r2SCAN+rVV10 predicts that atomic N adsorbed on fluorinated monoclinic HfO2(-111), with 18.3 F per nm² (surface coverage 0.76 /nm²) (remark: the surface is metastable, as it has a lower form; a bond of the surface opens) has a net Bader charge on the adsorbate of -0.47 e, a vacuum level shift on adsorption of -0.60 eV and a magnitude of the adsorbate's Hirshfeld spin moment of 0.65 μB.